First-principles data

electron-impact dissociative attachment of GeH₂FCl gas forming GeH₂F and Cl⁻ by CCSD(T)//ωB97X-D3(BJ) (remark: not checked against measurements) → Eth (thermochemical, 0 K) 0.69 eV
CO⁺ + RuBr₂(CO)₃ + 2e⁻ fragmentation channel of gas-phase RuBr₂(CO)₄ under electron impact by ωB97M-V//ωB97X-D3(BJ) (remark: not checked against measurements) → Eth (thermochemical, 0 K) 15.48 eV
Pt(111) with one Pt atom 4.6 Å below the surface replaced by S by rev-vdW-DF2 (remark: this method missed its lab check on pure metals) → energy to replace one platinum atom with sulfur, using gaseous H₂S minus H₂ as the source and solid platinum as the sink 0.80 eV
gas-phase dissociative ionization e⁻ + (SiMe2OMe)2O → CH3OSi(CH3)OSi(CH3)2OCH3 + CH3⁺ + 2 e⁻, parent molecule: 1,3-dimethoxytetramethyldisiloxane by PBE0-D3(BJ)//ωB97X-D3(BJ) (remark: not checked against measurements) → Eth (thermochemical, 0 K) 13.90 eV
hydroxylated α-cristobalite SiO₂(101) (4.9 OH/nm², single silanols), etch step (*O)3HfF + HCl(g) → (*O)2HfClF···*OH (HCl adding across the Hf-O back bond; Hf in place of the reacting Si atom), lateral cell size: 1.63 nm² by transition-state theory on rev-vdW-DF2//r2SCAN+rVV10 (remark: r2SCAN+rVV10 missed its lab check on barriers) → log10 of the reaction rate per free site in s⁻¹ from the gas phase at 1 Torr and 250 °C 4.2, log10 of the reaction rate per free site in s⁻¹ from the gas phase at 1 Torr and 600 °C 3.5
4H-silicon carbide, Bᵢ migration, path: the lowest for long-range travel within one plane, charge +1 by HSE (remark: not checked against measurements) → ΔP_min, lowest principal value of the transition-state elastic dipole tensor less the orientational average of the ground-state one (P > 0 for expansion) 3.5 eV, middle principal value of the elastic dipole difference between the transition state and the orientational average of the ground state, positive for expansion 11.2 eV, maximum eigenvalue of the elastic dipole difference P_saddle − ⟨Pgs⟩, with ⟨ ⟩ the average over orientations (positive = expansive) 21.1 eV
monoclinic HfO₂(001) film on an amorphous SiO₂ substrate, Si atom (bonded to 1 H at 1.45 Å and 3 O at 1.62 to 1.66 Å; bonded to the added H; 1.5 Å into the amorphous SiO2 from the interface) at an O vacancy with added 2 H (charge 0; 0.3 Å into the amorphous SiO2 from the interface) in a stack by HSE06 ΔSCF (remark: atoms' shifts narrowly missed their lab check; one small model of the interface; atoms move off their sites; the frozen core made Si's shifts 12% too large in test molecules) → Si 2p BE shift (reference: mean peak position inside the amorphous SiO₂, defect absent) -0.61 eV
bare Rh(111), surface Rh atom (bonded to H and 9 Rh, and to C of the adsorbate; level with the adsorbate-free surface's top heavy atom) beside intact adsorbed Ta(NMe2)5, coverage 1.01 per nm² by r2SCAN on r2SCAN+rVV10 geometries (remark: at best metastable, as a reacted form is lower) → ground-state Bader charge of Rh 0.00 e, Rh Bader charge (core-hole state, incl. hole charge) -0.11 e